Simulation summary

| compound | system | theory | remark | molecular ΔE_ads (negative for binding) [eV] |
|---|---|---|---|---|
| bare W(110) | HfCl4 adsorbed on a full inhibitor layer of 1,3-diisopropylimidazol-2-ylidene (bound by IiPr → C9H15N2* + ½ H2; 1.3 per nm²), less one molecule per cell,, 1.48 nm² cell | r2SCAN+rVV10 | not checked against measurements | -3.27 |
| bare a-Al2O3 | HfCl4 adsorbed on a full inhibitor layer of (dimethylamino)trimethylsilane (bound by SiMe3(NMe2) → SiC4H12N* + CH3*; 0.9 per nm²), 1.11 nm² of surface per supercell | r2SCAN+rVV10 | not checked against measurements; includes a rearrangement of the surface; one patch of a glass that a learned potential made | -2.43 |